{"compound": "cubic RuP (ruthenium monophosphide)", "space_group": "F-43m", "method": "r2SCAN meta-GGA", "magnetic moment [μB per atom]": 0.00}